{"compound": "YTa7O19", "space_group": "P-6c2", "method": "r2SCAN meta-GGA", "cohesive energy Ec including the spin-orbit interaction [eV atom⁻¹]": 7.29}